DFT results

When La2(C4O4)(SO4)2·4H2O (P21/c) is calculated with r2SCAN+rVV10, the C11 is 90.4 GPa, the C12 is 36.1 GPa, the C13 is 34.1 GPa, the C22 is 77.1 GPa, the C23 is 40.0 GPa and the C33 is 94.1 GPa.
When LaNi3Ga4 (P4/mmm) is calculated with DFT-r2SCAN, the C11 is 174 GPa, the C12 is 54.9 GPa, the C13 is 95.8 GPa, the C33 is 166 GPa, the C44 is 47.8 GPa and the C66 is 14.0 GPa.
When CaAuGa6 (P4/mmm) is calculated with DFT-r2SCAN, the C11 is 72.0 GPa, the C12 is 60.5 GPa, the C13 is 65.9 GPa, the C33 is 104 GPa, the C44 is 18.5 GPa and the C66 is 13.9 GPa.
We ran DFT-r2SCAN on Ca3Au4Al4 (Immm) and found that its C11 is 139 GPa, its C12 is 73.0 GPa, its C13 is 45.1 GPa, its C22 is 116 GPa, its C23 is 50.7 GPa and its C33 is 148 GPa.
We ran DFT-r2SCAN on Cu2AgZn6 (C2/m) and found that its C11 is 151 GPa, its C12 is 107 GPa, its C13 is 81.9 GPa, its C22 is 127 GPa, its C23 is 105 GPa and its C33 is 143 GPa.
We ran r2SCAN+rVV10 on MnSbSe3 (Pnma) and found that its C11 is 54.2 GPa, its C12 is 26.7 GPa, its C13 is 30.4 GPa, its C22 is 84.8 GPa, its C23 is 24.1 GPa and its C33 is 55.6 GPa.
We ran r2SCAN+rVV10 on Pd2CrO6 (P-1) and found that its C44 is 76.2 GPa, its C55 is 79.6 GPa, its C66 is 50.0 GPa, its C14 is 28.7 GPa, its C15 is 2.6 GPa and its C16 is 3.7 GPa.
When Sr4LaO(BO3)3 (Cm) is calculated with DFT-r2SCAN, the C46 is 4.9 GPa.
We ran DFT-r2SCAN on Mg2Co5B4 (Fmmm) and found that its C11 is 358 GPa, its C12 is 89.6 GPa, its C13 is 98.6 GPa, its C22 is 258 GPa, its C23 is 147 GPa and its C33 is 380 GPa.
When Ag2TeSeS2 (Cc) is calculated with r2SCAN+rVV10, the C11 is 49.7 GPa, the C12 is 31.0 GPa, the C13 is 16.1 GPa, the C22 is 63.5 GPa, the C23 is 27.5 GPa and the C33 is 39.0 GPa.
When ThOs2 (Fd-3m) is calculated with DFT-r2SCAN, the C11 is 263 GPa, the C12 is 204 GPa and the C44 is 28.3 GPa.
When Ca2B5 (C2/c) is calculated with DFT-r2SCAN, the C44 is 75.9 GPa, the C55 is 95.3 GPa, the C66 is 30.4 GPa, the C15 is 57.3 GPa, the C25 is -14.3 GPa and the C35 is -22.3 GPa.